Calculated properties

K2AuSb (#63), share: 35 by HSE06 with 35% exact exchange => HSE06 band gap with 35% exact exchange 1.68 eV